{"compound": "rhombohedral Bi1 Br6 K1 Na2", "space_group": "R3, no. 146", "method": "HISS", "average electron effective mass [m_0]": 1.24}
{"compound": "tetragonal Dy1 P2 Ru2", "space_group": "I4/mmm, no. 139", "method": "PBEsol", "electronic density of states near the Fermi level (within about 0.2 eV) [states/eV per atom]": 1.126, "spin polarisation near the Fermi level [%]": -65.64, "largest local spin magnetic moment μ_spin [μB]": 4.684}